Simulation summary

At the DFT (PBEsol) level, TaPt (P4/mmm) shows an E_form of -0.7 eV per atom.